{"compound": "Ga₂InBN₄", "space_group": "P3m1", "method": "B3LYP", "calculated bandgap [eV]": 2.48}
{"compound": "TaNbSi₂", "space_group": "Amm2", "method": "PET-OMAD-S (machine-learned potential)", "G_VRH [GPa]": 55.74, "Young's modulus E in the Hill approximation [GPa]": 151.0, "Voigt-Reuss-Hill Poisson ratio ν_VRH": 0.354, "polycrystalline longitudinal sound velocity [km s⁻¹]": 5.318, "transverse wave speed c_T in a polycrystalline solid [km s⁻¹]": 2.525, "Debye temperature from elastic constants [K]": 337.9}
{"compound": "Cd₄PbSeTe₄", "space_group": "R3m", "method": "LDA", "E_form [eV/atom]": -0.31}
{"compound": "AlTlSe₂", "space_group": "I4/mcm", "method": "PBE", "calculated bandgap [eV]": 0.44}